Simulation summary

compound, space group, theory, volume [Å³/atom]
ordered Mo0.5W0.5N2, "Pmm2, no. 25", DFT-HSE06, 9.3
CaLaBiTe, "R3m, no. 160", DFT (LDA), 32.5